Q: What does PBE0-D3(BJ)/SMD//B3LYP-D4 with 12 explicit outer waters give for the half-cell reaction [Ge(OH)5]⁻ + 2 H⁺ + 2 e⁻ ⇌ [Ge(OH)3]⁻ + 2 H2O (aqueous) (remark: the method's mean absolute error on like measurements is 0.19 V)?
A: The standard reduction potential vs SHE is -0.19 V.

Q: What does ωB97M-V/C-PCM//B3LYP-D4 with no outer waters and a literature proton hydration energy give for the aqueous half-reaction [MoF(OH)3(H2O)2] + e⁻ ⇌ [MoF(OH)3(H2O)2]⁻ (remark: the same calculation in ωB97M-V/SMD missed its lab check)?
A: The standard reduction potential vs SHE is -1.01 V.

Task: estimate the PBE0-D3(BJ)/SMD//B3LYP-D4 with no outer waters and a literature proton hydration energy result for the aqueous half-reaction [Co(C6H5N3)(H2O)5]³⁺ + e⁻ ⇌ [Co(C6H5N3)(H2O)5]²⁺ (ligand, in any protonation state: benzotriazole) (remark: the same calculation in ωB97M-V/SMD missed its lab check; the method's mean absolute error on like measurements is 0.38 V).
Answer: standard reduction potential vs SHE 2.62 V

Q: What does r2SCAN-D4/SMD//B3LYP-D4 with no outer waters and a literature proton hydration energy give for the aqueous half-reaction [VOF3(H2O)2] + e⁻ ⇌ [VOF3(H2O)]⁻ + H2O (remark: the same calculation in ωB97M-V/SMD missed its lab check; the method's mean absolute error on like measurements is 0.26 V)?
A: The standard reduction potential vs SHE is 0.40 V.